Calculated properties

compound, case, functional, remark, Mo 3d5/2 core-electron binding energy (CEBE) from EF on a scale anchored to one measured line [eV], Mo 3d5/2 core-level shift with respect to the substrate line [eV], Mo 3d5/2 BE shift from the substrate line (initial-state part only) [eV], final-state component of the Mo 3d5/2 CLS (referenced to the substrate line) [eV]
bare (110)-oriented molybdenum surface, "surface Mo atom (bonded to 10 Mo, and to C and O of the adsorbate; 0.1 Å above the adsorbate-free surface's top heavy atom) beside intact adsorbed tBuCOOH, coverage 0.89 × 10¹⁴ cm⁻²", r²SCAN ΔSCF on r²SCAN+rVV10 geometries, "its lab check passed, but had no case like this", 227.79, -0.11, 0.02, -0.13